- WZ InAs, substitutional Si impurity at the As site, 12.5% Si doping: rev-vdW-DF2 computed gap between filled and empty levels 0.000 eV
- ordered Ta0.25Nb0.75N (space group Amm2), neutral Nb vacancy (site 3 of 3), periodic cell with 24 atoms: r2SCAN computed gap between filled and empty levels 0.000 eV